{"compound": "Pca2₁ ZrO2 with 3.12% Pb on cation sites, compensated by vacancies on 1.56% of O sites", "system": "no applied stress, one quasirandom Zr31PbO63 supercell, lowest-energy route found for polarity inversion of 32 f.u., path unconstrained", "method": "r2SCAN+rVV10", "transition-state cell volume normalised by the number of cation sites [Å^3]": 34.16, "theoretical band gap E_g (at the transition state) [eV]": 3.44}
{"compound": "Zn at the hcp Ru Σ7 (21-30)[0001] symmetric tilt GB", "system": "solute coverage of one atom per 0.61 nm²", "method": "DFT (r2SCAN)", "remark": "not checked against measurements; the host has moments that may be an artifact", "free-surface segregation energy, ΔE_seg^FS, relative to substitutional solute in bulk Ru, with the solute where cleavage leaves it (negative = segregation favored) [eV]": -1.49}
{"compound": "(111) face of silicon with one hydrogen atom chemisorbed on each outermost atom", "system": "band of the bend of SiH bonded to three Si (6 modes per cell) at the reacting site after the step Si-H* + MoO2Cl2 → Si-MoO2Cl* + HCl, simulation cell of 1.2 nm²", "method": "rev-vdW-DF2", "remark": "not checked against measurements; the product may have lower forms", "per-cell infrared absorption intensity for light polarized normal to the surface [km/mol]": 0.3}
{"compound": "the gas-phase dissociative electron attachment e⁻ + GeHF → GeH⁻ + F", "method": "B2GP-PLYP-D3(BJ)//ωB97X-D3(BJ)", "remark": "not checked against measurements", "thermochemical onset at 0 K [eV]": 4.19}